r²SCAN run on Dy(CN2)F [Cmcm] finished: shear modulus = 56 GPa, Young's modulus = 140 GPa
r²SCAN run on CoNi5Cu5ZnH6 [Pmmm], (001) surface (remark: on the CoNiH2 side of (001), next to Co and Ni) finished: barrier to splitting gaseous H2 in r2SCAN = 0.3 eV, transition-state energy for splitting H2 in r2SCAN = 0.30 eV, energy of H2's fragments side by side in r2SCAN = -0.07 eV
r2SCAN+U+rVV10 run on Cu3O2(O2) [P-1, triclinic] finished: largest atomic moment = 0.64 μB, magnetisation = 0.00 T, lead of parallel spins over the best other order = -47 meV per magnetic atom
G₀W₀@r2SCAN, before the exciton run on Na2WO4 [Fd-3m] finished: theoretical band gap by G0W0, before the exciton = 7.87 eV
r2SCAN with the RPA's correction run on MgCoS2 [I-42d, tetragonal], neutral v_S finished: energy of a vacancy of S with the RPA's correction = 4.38 eV
DD-RSH-CAM run on B10O9N4 [P-62m, hexagonal] finished: theoretical excess of the least direct gap over the band gap by DD-RSH-CAM = 0.00 eV
r²SCAN run on V8C7 [P4332, cubic] finished: density = 5.71 g/cm³, energy above competing phases = 3 meV/atom, cohesive energy = 6.68 eV/atom, states at Fermi level = 0.52 per eV per atom; vs experiment: density 5480 kg/m³ (cubic)
r2SCAN+rVV10 run on LiAl2O2N [Cmc21, orthorhombic] finished: bulk modulus = 132 GPa
r²SCAN run on CsTlZnB2O5 [P-1, triclinic] finished: volume = 16.4 Å³/atom
r²SCAN run on BaCo2Ge2 [I4/mmm] finished: volume = 20.2 Å³/atom
r²SCAN run on ZrRuIr2 [P4/mmm, tetragonal], (212) surface plane finished: work function = 4.33 eV
HSE06 run on Ba2Sr2CuAsS3 [P63/mmc, hexagonal] finished: theoretical band gap = 0.85 eV